Crystal; Space group; Case; Method; Remark; Result
Mg2Zn3CdO6; P1; -; MACE-MPA-0+D3(BJ) (machine-learned potential); -; energy of formation -1.9 eV per atom
Ca2PtO4; Cmmm; -; MACE-MPA-0 (machine-learned potential); -; lowest optical phonon at the zone centre (negative if imaginary) 115.5 cm⁻¹
Rb5AgO2Te; P4/mmm; -; GGA-PBEsol; -; static permittivity 8
Ti2W2C3; Imm2; -; DFT-LDA; -; density of states within about 0.2 eV of the Fermi level 0.426 states/eV per atom
Ag2POF5; Imm2; cell parameters taken from Ag2AsOF5; r²SCAN; -; "mean distance to the nearest neighbour 1.765 Å; mean distance from the P site to its 6 nearest neighbours 1.652 Å"
Zn2Al; P-3m1; -; r²SCAN; doubtful; "mean Fermi velocity 12.69 10⁵ m/s; resistivity times mean free path, ρλ (mean over directions) 8.481 10⁻¹⁶ Ω m²; resistivity times mean free path, ρλ (along c) 10.85 10⁻¹⁶ Ω m²"
Cd4Zn2Se5Te; Cm; -; GGA-PBEsol; doubtful; "mean electronic relative permittivity 7.953; long-wavelength refractive index (mean over directions) 2.820"
Li2Tl2STe3; C2; +1% biaxial strain in the (001) plane, other dimensions held; GGA-PBEsol; without LO-TO splitting; top optical phonon 373 cm⁻¹
BaPtGa; P63/mmc; -; GGA-PBEsol; -; bulk modulus 63 GPa
SnAgSb; P4/nmm; -; HSE; -; density of states within about 0.2 eV of the Fermi level 0.273 states/eV per atom
HfMnAu4; C2/m; applied [010]–[100] shear of +1.5%; PET-OMat-S (machine-learned potential); -; lowest optical phonon at the zone centre (negative if imaginary) 63.80 cm⁻¹
ScNi2Si; P63/mmc; -; SCAN; -; volume 13 Å³ per atom